Simulation summary

formula; case; method; remark; Bader charge on H [e]
an O vacancy holding one H in amorphous InGaZnO4 of low density (5.24 g/cm³); charge 0, with H bonded to Ga at 1.61 Å, and 2.77 Å from the nearest O; DFT-r2SCAN; a learned potential made the glass; -0.49